{"compound": "rearranged form of amorphous SiO2 with free OH, then modified (added HCl: 2.8 per nm²)", "system": "recoil ejection of H2O from the surface, kick along the outward normal to the group H2O as a whole, which has no covalent bonds to the surface and whose O lies 0.83 Å below the highest atom, 1.45 nm² cell at 0 K, one trajectory after a recoil of 1.018 eV", "method": "r2SCAN molecular dynamics", "remark": "may be off, as the trajectory didn't conserve energy well; a learned potential made the glass", "strongest force attracting the H2O species back towards the surface [eV/Å]": 0.38, "H2O height relative to its initial position at maximum force [Å]": 0.29, "emission angle θ with respect to the surface normal as the H2O comes clear [deg]": 29, "in-plane centre-of-mass kinetic energy of the H2O group as it comes free [eV]": 0.09, "kinetic energy of H2O in its center-of-mass frame as it clears the surface [eV]": 0.01, "slab kinetic energy as H2O clears the surface [eV]": 0.04}